Computed values

1. HfTi2Cu3Ga3 (space group Amm2): WC (remark: doubtful: it includes the strain energy of another functional's geometry) alloy formation enthalpy from the P-62m parent compounds HfCuGa and TiCuGa 4.875 meV per atom